PBEsol on HSE06 geometries gives an interstitial Ni atom (Ni_{i}) in alpha-alumina [No. 167] (charge +3, spin 1/2, about Ci symmetry, nucleus: Al with 6 O at 1.80 to 1.98 Å and 1 Ni at 2.28 Å, 2.28 Å from the atom with the most spin, mean of 2 alike) a quadrupole coupling eQVzz/h of ²⁷Al of -1.41 MHz and a net spin on the atom (in its Voronoi cell) of -0.002 electrons. r2SCAN on HSE06 geometries gives the Ge-Zn pair (Ge_{Al}–Zn_{Al}) in w-aluminum nitride (charge +1, spin 1/2, about C1 symmetry, nucleus: Al with 4 N at 1.87 to 1.90 Å, 1.9 Å from the atom with the most spin, the lower in isotropic coupling's size of 2 such) a quadrupole coupling eQVzz/h of ²⁷Al of 4.59 MHz and a net spin on the atom (in its Voronoi cell) of -0.003 electrons.